DFT results

Task: estimate the harmonic transition-state theory on RPBE//rev-vdW-DF2 result for the reaction HCOOH* → HCO* + OH* on Ru(101̄5) precovered with 1.8 PhEt per nm² (1.69 nm² cell, PhEt: ethylbenzene).
Answer: 300 °C reverse rate constant per site at unit coverages, log10(k/s⁻¹) -0.3